Calculated properties

tetragonal Ag2InBS4 (I-4) was studied in an optimally tuned hybrid with spin-orbit coupling, where its calculated band gap equals 2.5 eV.

orthorhombic CrNb8Mo7O32 (Fmmm) was studied in r²SCAN+U, where its formation energy equals -2.6 eV/atom.

Within the study of adsorption in HSE06 (starting from r²SCAN's structures), the orthorhombic VMo (111) surface (Cmmm) is found to have an adsorption energy of CO by HSE06 of -2.375 eV.

Within DFT-r2SCAN, orthorhombic ScZr2Bi (Cmcm) is found to have an elongation of the equilibrium shape of 1, a flatness of the equilibrium shape of 1.642, a share of the equilibrium shape on its main form of face of 42 %, a mean surface energy of the equilibrium shape of 1.09 J/m², a formation energy of a 5 nm particle of -0.228 eV per atom and a sphericity of the equilibrium shape of 0.88.

Within DD-RSH-CAM, MgSiO3 (Pbcn) is found to have a calculated excess of the least direct gap over the band gap by DD-RSH-CAM of 0.00 eV.

ScMoO2 (P2/c) was studied in DFT-r2SCAN, where its density equals 5.40 g/cm³, its energy above competing phases equals 428 meV/atom, its cohesive energy equals 6.21 eV/atom and its states at Fermi level equals 0.26 per eV per atom.

the tetragonal Nb3Ge2 (111) surface (P4/mbm) was studied in DFT-PBEsol, where its work function equals 4.5 eV.

Within DFT-r2SCAN, gasparite-(La) (lanthanum orthoarsenate) is found to have a formation energy of -2.6 eV/atom. In experiments on it, the formation enthalpy is -1556.9 kJ/mol, or -2.6894 eV/atom (298 K).

Within r²SCAN+U, tetragonal Fe29InO40 (I-4) is found to have a volume of 11 Å³/atom.

Within DFT-HSE06, triclinic CdZn7In8P8S8 (P1) is found to have a volume of 23 Å³/atom.

cubic (NH4)8Zr(TeBr6)3Br6 (Pm-3m) was studied in HSE06+D3, where its calculated band gap equals 2.3 eV.

LaRhGe (Pnma) was studied in DFT-PBEsol, where its shear modulus equals 55 GPa and its Young's modulus equals 140 GPa.